| crystal | system | functional | remark | result |
|---|---|---|---|---|
| reaction Rh(acac)(cod)* + H* → Rh(cod)* + Hacac* on Rh(111) precovered with 5.1 H per nm² | 1.57 nm² cell, Hacac: acetylacetone (enol), acac: acetylacetonate, cod: 1,5-cyclooctadiene | harmonic transition-state theory on rev-vdW-DF2 | this method missed its lab check on clean surfaces' barriers; a lower path, on which other bonds change too, may exist; may be too fast, as any rise to the separated fragments isn't counted | log10 of the forward rate constant in s⁻¹ (200 °C, per site at unit coverages) 1.7; log10 of the forward rate constant in s⁻¹ (300 °C, per site at unit coverages) 4.0; log10 of the forward rate constant in s⁻¹ (400 °C, per site at unit coverages) 5.6 |
| CH₂C(a) → CH₂(a) + C(a) on the iridium (100) surface | - | harmonic transition-state theory on r2SCAN+rVV10//rev-vdW-DF2 | the same calculation in rev-vdW-DF2 missed its lab check on barriers | log10 of the forward rate constant in s⁻¹ (200 °C) -1.4; log10 of the forward rate constant in s⁻¹ (300 °C) 1.2; log10 of the forward rate constant in s⁻¹ (400 °C) 3.0; log10 of the backward rate constant in s⁻¹ (300 °C, per site at unit coverages) -1.0 |
| dissociation of adsorbed CH₃CH₂I into C₂H₅* and I* on Ru(0001) carrying 0.6 p-cymene per nm² | 1.59 nm² cell, cymene: p-cymene | harmonic transition-state theory on rev-vdW-DF2 | this method missed its lab check on clean surfaces' barriers | log10 of the forward rate constant in s⁻¹ (200 °C) 9.1; log10 of the forward rate constant in s⁻¹ (300 °C) 9.7; log10 of the forward rate constant in s⁻¹ (400 °C) 10.2; log10 of the backward rate constant in s⁻¹ (300 °C, per site at unit coverages) -3.5 |
| reaction CoCp(CO)2* → Co(CO)2* + (Cp)* on Si-terminated CoSi2(111) precovered with 8.1 Cl per nm² | 1.49 nm² of surface per periodic cell | harmonic transition-state theory on r2SCAN+rVV10//rev-vdW-DF2 | the same calculation in rev-vdW-DF2 missed its lab check on clean surfaces' barriers; the surface itself rearranges; a lower path may have been missed; only an estimate, as no saddle converged; may be too fast, as any rise to the separated fragments isn't counted; DFT didn't follow the whole path | log10 of the forward rate constant in s⁻¹ (200 °C) -8.3; log10 of the forward rate constant in s⁻¹ (300 °C) -4.5; log10 of the forward rate constant in s⁻¹ (400 °C) -1.8; log10 of the reaction probability per collision from the gas (300 °C, if the layer doesn't block it) -16.9 |
| the reaction MoOCl4* → MoCl4* + O* on Mo(321) precovered with 7.2 CO per nm² | 1.11 nm² cell | harmonic transition-state theory on rev-vdW-DF2 | this method missed its lab check on clean surfaces' barriers; the layer rearranges into a higher form than its reference, and a lower one may exist; it may split as it lands; the saddle has no imaginary mode on a rigid slab; may be too fast, as any rise to the separated fragments isn't counted; further bonds break past the saddle | log10 of the forward rate constant in s⁻¹ (200 °C) 10.9; log10 of the forward rate constant in s⁻¹ (300 °C) 11.2; log10 of the forward rate constant in s⁻¹ (400 °C) 11.4 |
| reaction Cu(P(CH3)3)(Cp)* → Cu(P(CH3)3)* + (Cp)* on Al-terminated θ-CuAl2(001) precovered with 15.9 Al per nm² | 1.83 nm² of surface per periodic cell | harmonic transition-state theory on rev-vdW-DF2 | this method missed its lab check on clean surfaces' barriers; an adsorbed state may be short-lived; the saddle has no imaginary mode on a rigid slab; the saddle is mainly another motion than the bond's breaking; may be too fast, as any rise to the separated fragments isn't counted | log10 of the forward rate constant in s⁻¹ (200 °C) 10.4; log10 of the forward rate constant in s⁻¹ (300 °C) 10.8; log10 of the forward rate constant in s⁻¹ (400 °C) 11.0 |